1. H/Si(001)-(2×1), reaction GeH2(g) + H* → GeH3* (insertion in a surface bond) at a surface Ge atom next to Si, 2.36 nm² cell: r2SCAN+rVV10 Ge-Ge bond length of the newly formed bond in the product 2.42 Å, bond distance of the new Ge-H bond in the product state 1.53 Å